crystal; symmetry; case; experimental value; method; remark; calculated band gap [eV]
monoclinic Zr2Hf4C3N3; Cm, No. 8; under biaxial strain of +2.4% in the (010) plane, other dimensions fixed; -; DFT (PBE); -; 0.00
Na2H2BiI; Pm; -; -; HSE06@PBE; -; 0.96
rhombohedral Ga3InO6; R3, No. 146; [0001] axis strained by -2.25%, remaining dimensions unchanged; (In0.25Ga0.75)2O3 (alloy): band gap 4.55 eV (PLD film); HSE06@PBE; -; 3.95
SnS2; Fd-3m; -; SnS2 (P-3m1): band gap 2.2 eV (298 K, direct); HSE06@PBE; -; 2.02
silicon (Si); -; -; band gap 1.12 eV (diamond structure); HSE06 hybrid DFT; -; 1.16
rhombohedral PtRu; R-3m, No. 166; -; -; LDA (VWN); -; 0.00
In3Pb2Se2; R-3m; -; -; PW91; -; 0.00
rhombohedral AuAsO2; R-3m, No. 166; -; -; DFT-LDA; -; 0.20
In4GaSbAs4; I-4m2; -; -; DFT (PBEsol); -; 0.00
GaAlSe3; C2/m; -; -; DFT (PBE); doubtful: the gap is so narrow that the bands may be crossed or inverted; 0.13
trigonal Ga2InYO6; P-3m1, No. 164; lattice parameters set to ScInGa2O6 values; -; DFT (PBEsol); -; 2.26
cubic Cu3Pt; Pm-3m, No. 221; pressurized to 5 GPa; Cu3Pt (ordered L1_2, Pm-3m) at ambient pressure: band gap 0 eV (metallic, no gap); DFT (PBE); -; 0.00
GeSi3; R3m; -; -; GW (G₀W₀@PBE); -; 1.04
CdZnS2; P3m1; on the lattice of CdZnSe2; -; HSE06 hybrid DFT; -; 1.89
tetragonal Hf2CaBaO6; P4/mmm, No. 123; pressurized to 5 GPa; -; PBE0; -; 6.02
rutile (titanium dioxide); -; -; band gap 3.03 eV (rutile, bulk); PBEsol+U; -; 2.29